According to r²SCAN, SnPbSi4Ge6 (space group C2) (remark: doubtful) has an electron band mass of 0.11 m₀.

At the GGA-PBEsol level, In2GaAl2P3Sb2 (space group C2) shows an electron band mass of 0.08 m₀.

According to rVV10, a two-dimensional structure of Ca2In2S5 (space group P-3m1) (1 monolayer) has an electron band mass of 0.20 m₀.

According to GGA-PBEsol, Rb6Li2Ag4BiSb3 (space group Cm) has an electron band mass of 0.34 m₀.

According to r2SCAN+D3(BJ), a two-dimensional structure of Hf2S3Se (space group Pm) (1 monolayer) has an electron band mass of 0.43 m₀.

According to HSE06, Al2CS (space group I-42d) has an electron band mass of 0.31 m₀.

According to HSE06, RbKPtTe2 (space group Imm2) (remark: doubtful) has an electron band mass of 0.40 m₀.

At the rVV10 level, a two-dimensional structure of PbGeI4 (space group C2/m) (2-layer slab) shows an electron band mass of 0.24 m₀.

At the HISS+SOC level, LiLa2TaO6 (space group R-3) (remark: doubtful) shows an electron band mass of 1.60 m₀.

At the HSE06 level, a two-dimensional structure of CoI3 (space group C2/m) (3-layer slab) (remark: doubtful) shows an electron band mass of 3.73 m₀.

According to r²SCAN, strontium thioaluminate (SrAl2S4) (space group I422) has an electron band mass of 0.59 m₀.

According to GGA-PBEsol, Ba2CaPbTi4O12 (space group Fmm2) has an electron band mass of 0.72 m₀.